First-principles data

We ran strained cells' levels (r2SCAN, without spin-orbit coupling) on Ga4CdAs4Se [R3m, No. 160] and found that its CBM deformation potential E_def is 8.0 eV.